* CuFe$_5$O$_8$ in No. 166: r2SCAN+U cell volume per atom 10.6 Å^3/atom
* Fr$_2$IBr$_5$ in No. 166, temperature: 300: PET-MAD, anharmonic (SCPH), on a structure that the potential relaxed and DFT didn't MLIP-based SCPH lowest static phonon frequency of the superlattice at 300 K 13 cm⁻¹, lowest static phonon frequency among unit-cell-doubling modes at 300 K from SCPH using a machine-learning interatomic potential 13 cm⁻¹, lattice anharmonicity σ for thermal plus zero-point displacements at 300 K by SCPH with a machine-learning force field 0.33, F$_{vib}$(300 K, SCPH, MLIP) -91.1 meV/atom, onset temperature of phonon stability (SCPH, ML potential) 0.0 K, anharmonicity measure σ^A at 300 K without zero-point motion (SCPH, machine-learned potential) 0.33
* CsZn2AlTe4 in P2: DFT-PBE theoretical E$_g$ 1.50 eV
* Be$_3$(BO$_3$)F$_3$ in No. 36: DFT-r2SCAN ΔH$_f$ -3.14 eV/atom
* LiEuAs in No. 194: r2SCAN+rVV10 modulus of rigidity 40.9 GPa, Young's modulus (Y) 95 GPa
* Tl4SnSe3S in Cc: DFT-HSE06 theoretical E$_g$ 1.77 eV
* TaIr7 in Fmmm: DFT-r2SCAN cell volume per atom 14.6 Å^3/atom
* YOBr in No. 129, orbitals: Br O Y: r2SCAN+D4 proportion of yttrium d states at the valence-band edge of an isolated monolayer 0.0 %, Br s contribution to the monolayer conduction band minimum 4 %, Br p contribution to the monolayer conduction band minimum 1 %, O s contribution to the monolayer conduction band minimum 0.0 %, O p contribution to the monolayer conduction band minimum 3 %, Y s contribution to the monolayer conduction band minimum 49 %
* KSb(PO$_4$)$_2$ in No. 12: DFT-r2SCAN ρ 3.38 g/cm³, cohesive energy 4.89 eV/atom
* Cs$_2$KYCl$_6$ in No. 225: DFT-PBE ρ 2.76 g/cm³, energy above the convex hull of competing phases 1 meV/atom, cohesive energy 3.72 eV/atom
* YFe$_2$N$_2$ in No. 164, double counting: fixed, kelvin: 600: PBEsol+DMFT at 600 K with a fixed double counting relative DMFT spectral weight of the magnetic ions at the poorer gap edge (taken as 0 for no gap or a gap set by a wide band) 0.0 %, mean persistent Fe moment (DMFT) 2.7 μ_B
* α-V$_2$O$_5$: DFT-r2SCAN modulus of rigidity 35 GPa, Young's modulus (Y) 88 GPa
* La$_2$HfWO$_8$ in No. 5: DFT-HSE06 cell volume per atom 13.9 Å^3/atom
* LiSr(O$_2$)$_3$ in No. 200: DFT-PBE cell volume per atom 11.7 Å^3/atom
* NbCo$_2$Al$_5$ in No. 139: DFT-r2SCAN ΔH$_f$ -0.49 eV/atom
* Yb$_2$CuAgSb$_2$ in No. 156, no spin: DFT-r2SCAN bulk modulus 64 GPa
* AgSrF$_4$ in No. 140: DFT-HSE06 theoretical E$_g$ 3.16 eV
* GeS2Br6F6 in Pa-3: r2SCAN+D4 net magnetization 0.00 μB/atom
* Yb$_2$VO$_4$ in No. 14: r2SCAN+U (remark: the magnetic order is undecided) net magnetization 0.00 μB/atom
* RbCaAs in P4/nmm: r2SCAN+rVV10 bulk modulus 24 GPa
* NaSrCrH6 in F-43m: DFT-HSE06 theoretical minimum direct energy gap 5.02 eV
* RbAuBr$_3$ in No. 12: r2SCAN+rVV10 ρ 5.33 g/cm³, energy above the convex hull of competing phases -6 meV/atom, cohesive energy 2.78 eV/atom
* Zr$_3$Pt$_3$Sb$_4$ in No. 220: DFT-HSE06 theoretical minimum direct energy gap 1.39 eV
* arsenopyrite-type RhP$_2$: DFT-r2SCAN net magnetization 0.00 μB/atom